Simulation summary

- BCl insertion into H3C-GeH3: MP2 (PySCF) attacker singlet/triplet gap 217.95 kJ mol⁻¹
- the insertion of Sb(NH2) into H3Si-SiH3: CCSD(T) (PySCF, basis: cc-pV(T+d)Z) attacker singlet/triplet gap -48.81 kJ mol⁻¹